When orthorhombic Hf₃SiC(001) surface in Cmcm, no. 63 is calculated with r2SCAN, the surface energy is 2.38 J/m². When orthorhombic Zr₂Rh₅Ga(031) surface in Pbam, no. 55 is calculated with r2SCAN, the surface energy is 2.30 J/m².